{"compound": "Hf4AuC2N", "space_group": "R-3m", "method": "r²SCAN", "Hf 5d electron count per atom (filled states)": 2.7, "band center ε_5d − EF of occupied Hf states [eV]": -3.55, "Au 5d electron count per atom (filled states)": 9.5, "band center ε_5d − EF of occupied Au states [eV]": -4.80, "C 2p electron count per atom (filled states)": 3.4, "band center ε_2p − EF of occupied C states [eV]": -3.62}
{"compound": "La₂NiGa", "space_group": "P2₁/m, #11", "method": "r²SCAN", "Ga 4s electron count per atom (filled states)": 1.2, "band center ε_4s − EF of occupied Ga states [eV]": -6.35, "Ga 4p electron count per atom (filled states)": 2.3, "band center ε_4p − EF of occupied Ga states [eV]": -1.76}
{"compound": "Ca₂Ag₃AlSn₄", "space_group": "P4̄m2, #115", "method": "r²SCAN", "Ag 4d electron count per atom (filled states)": 9.8, "band center ε_4d − EF of occupied Ag states [eV]": -5.47, "Al 3p electron count per atom (filled states)": 2.2, "band center ε_3p − EF of occupied Al states [eV]": -3.99, "Sn 5s electron count per atom (filled states)": 1.5, "band center ε_5s − EF of occupied Sn states [eV]": -7.62}
{"compound": "HfTi2Si", "space_group": "Cmcm", "method": "r²SCAN", "Hf 5d electron count per atom (filled states)": 3.2, "band center ε_5d − EF of occupied Hf states [eV]": -1.49, "Ti 3d electron count per atom (filled states)": 2.9, "band center ε_3d − EF of occupied Ti states [eV]": -1.21, "Si 3p electron count per atom (filled states)": 3.2, "band center ε_3p − EF of occupied Si states [eV]": -2.84}
{"compound": "RbCuCdSe₂", "space_group": "Cmme, #67", "method": "r²SCAN+rVV10", "Rb 4p electron count per atom (filled states)": 6.0, "mean energy of the filled rubidium 4p states measured from the valence band edge [eV]": -11.06, "Cu 3d electron count per atom (filled states)": 9.8, "mean energy of the filled copper 3d states measured from the valence band edge [eV]": -1.37, "Cd 4d electron count per atom (filled states)": 10, "mean energy of the filled cadmium 4d states measured from the valence band edge [eV]": -8.30}
{"compound": "Ba₂FeWO₆", "space_group": "Immm, #71", "method": "r²SCAN+U", "O 2p electron count per atom (filled states)": 5.1, "mean energy of the filled oxygen 2p states measured from the valence band edge [eV]": -3.73}
{"compound": "La4Cu3In", "space_group": "Pmm2", "method": "r²SCAN", "In 5s electron count per atom (filled states)": 1.2, "band center ε_5s − EF of occupied In states [eV]": -5.67, "In 5p electron count per atom (filled states)": 2.3, "band center ε_5p − EF of occupied In states [eV]": -1.62}
{"compound": "CsAl₃(Se₂O₅)₃(SeO₃)₂", "space_group": "P6̄2c, #190", "method": "r²SCAN", "O 2p electron count per atom (filled states)": 4.8, "mean energy of the filled oxygen 2p states measured from the valence band edge [eV]": -2.91}
{"compound": "Mg2FePtO6", "space_group": "R3", "method": "r²SCAN+U", "Fe 3d electron count per atom (filled states)": 5.6, "band center ε_3d − EF of occupied Fe states [eV]": -6.06, "Pt 5d electron count per atom (filled states)": 7.4, "band center ε_5d − EF of occupied Pt states [eV]": -4.14, "O 2p electron count per atom (filled states)": 5.1, "band center ε_2p − EF of occupied O states [eV]": -3.20}
{"compound": "RbAc(SeO₃)₂", "space_group": "Cc, #9", "method": "r²SCAN", "Se 4p electron count per atom (filled states)": 2.1, "mean energy of the filled selenium 4p states measured from the valence band edge [eV]": -4.47, "O 2p electron count per atom (filled states)": 4.8, "mean energy of the filled oxygen 2p states measured from the valence band edge [eV]": -2.16}
{"compound": "LaNiC", "space_group": "P4₂/mmc, #131", "method": "r²SCAN", "La 5d electron count per atom (filled states)": 2.1, "La 4f electron count per atom (filled states)": 0.2, "band center ε_4f − EF of occupied La states [eV]": -2.17, "Ni 3d electron count per atom (filled states)": 8.7, "band center ε_3d − EF of occupied Ni states [eV]": -2.29, "C 2p electron count per atom (filled states)": 3.3}
{"compound": "Hg₂GeO₄", "space_group": "Fddd, #70", "method": "r²SCAN", "Hg 5d electron count per atom (filled states)": 9.8, "mean energy of the filled mercury 5d states measured from the valence band edge [eV]": -4.91, "Ge 4s electron count per atom (filled states)": 0.5, "mean energy of the filled germanium 4s states measured from the valence band edge [eV]": -7.04, "Ge 4p electron count per atom (filled states)": 1.0, "mean energy of the filled germanium 4p states measured from the valence band edge [eV]": -3.92}
{"compound": "Ca3Mg7Cu4", "space_group": "C2/m", "method": "r²SCAN", "Cu 3d electron count per atom (filled states)": 9.9, "band center ε_3d − EF of occupied Cu states [eV]": -3.02}
{"compound": "BaMn₂O(PO₄)₂", "space_group": "C2, #5", "method": "r²SCAN+U", "Ba 5p electron count per atom (filled states)": 6.0, "mean energy of the filled barium 5p states measured from the valence band edge [eV]": -10.92, "Mn 3d electron count per atom (filled states)": 4.9, "mean energy of the filled manganese 3d states measured from the valence band edge [eV]": -3.43, "P 3p electron count per atom (filled states)": 1.0, "mean energy of the filled phosphorus 3p states measured from the valence band edge [eV]": -5.74}
{"compound": "Cs₃RbTl₂H₆", "space_group": "P3̄m1, #164", "method": "r²SCAN+rVV10", "Cs 5p electron count per atom (filled states)": 5.9, "mean energy of the filled cesium 5p states measured from the valence band edge [eV]": -9.11, "Rb 4p electron count per atom (filled states)": 6.0, "mean energy of the filled rubidium 4p states measured from the valence band edge [eV]": -11.60, "Tl 6s electron count per atom (filled states)": 1.6, "mean energy of the filled thallium 6s states measured from the valence band edge [eV]": -4.91}
{"compound": "La2Y2Ag", "space_group": "I4/mmm", "method": "r²SCAN", "La 5d electron count per atom (filled states)": 2.4, "band center ε_5d − EF of occupied La states [eV]": -0.92, "La 4f electron count per atom (filled states)": 0.1, "band center ε_4f − EF of occupied La states [eV]": -0.59, "Y 4d electron count per atom (filled states)": 2.0, "band center ε_4d − EF of occupied Y states [eV]": -1.20}
{"compound": "Sn₅TeSe₄", "space_group": "C2/m, #12", "method": "r²SCAN+rVV10", "Sn 5s electron count per atom (filled states)": 1.9, "band center ε_5s − EF of occupied Sn states [eV]": -6.50, "Sn 5p electron count per atom (filled states)": 1.8, "Te 5s electron count per atom (filled states)": 1.8, "band center ε_5s − EF of occupied Te states [eV]": -11.91, "Te 5p electron count per atom (filled states)": 4.3}
{"compound": "SrScPd₂Al", "space_group": "I4̄m2, #119", "method": "r²SCAN", "Sc 3d electron count per atom (filled states)": 1.8, "band center ε_3d − EF of occupied Sc states [eV]": -2.36, "Pd 4d electron count per atom (filled states)": 9.4, "band center ε_4d − EF of occupied Pd states [eV]": -3.61, "Al 3p electron count per atom (filled states)": 2.4, "band center ε_3p − EF of occupied Al states [eV]": -2.62}
{"compound": "KCO₂N₆", "space_group": "P1̄, #2", "method": "r²SCAN", "N 2p electron count per atom (filled states)": 2.9, "mean energy of the filled nitrogen 2p states measured from the valence band edge [eV]": -4.47}
{"compound": "Co2ZnGa", "space_group": "I4/mmm", "method": "r²SCAN", "Co 3d electron count per atom (filled states)": 8.0, "band center ε_3d − EF of occupied Co states [eV]": -1.66, "Zn 3d electron count per atom (filled states)": 9.9, "band center ε_3d − EF of occupied Zn states [eV]": -7.31, "Ga 4s electron count per atom (filled states)": 1.3, "band center ε_4s − EF of occupied Ga states [eV]": -7.42}
{"compound": "ZnGa5Al6", "space_group": "C2/m", "method": "r²SCAN", "Al 3p electron count per atom (filled states)": 2.0, "band center ε_3p − EF of occupied Al states [eV]": -4.80}
{"compound": "SrAu₂Sn₂", "space_group": "I4/mmm, #139", "method": "r²SCAN", "Au 5d electron count per atom (filled states)": 9.7, "band center ε_5d − EF of occupied Au states [eV]": -4.89, "Sn 5s electron count per atom (filled states)": 1.6, "band center ε_5s − EF of occupied Sn states [eV]": -7.61, "Sn 5p electron count per atom (filled states)": 3.2, "band center ε_5p − EF of occupied Sn states [eV]": -3.09}
{"compound": "CaVSb2O8", "space_group": "Cmmm", "method": "r²SCAN+U", "V 3d electron count per atom (filled states)": 2.9, "mean energy of the filled vanadium 3d states measured from the valence band edge [eV]": -3.40, "Sb 5s electron count per atom (filled states)": 0.7, "mean energy of the filled antimony 5s states measured from the valence band edge [eV]": -9.20, "Sb 5p electron count per atom (filled states)": 1.1, "mean energy of the filled antimony 5p states measured from the valence band edge [eV]": -5.79}
{"compound": "YSnGe", "space_group": "Cmcm", "method": "r²SCAN", "Y 4d electron count per atom (filled states)": 2.2, "band center ε_4d − EF of occupied Y states [eV]": -2.19, "Sn 5s electron count per atom (filled states)": 1.4, "band center ε_5s − EF of occupied Sn states [eV]": -7.20, "Sn 5p electron count per atom (filled states)": 2.7, "band center ε_5p − EF of occupied Sn states [eV]": -2.71}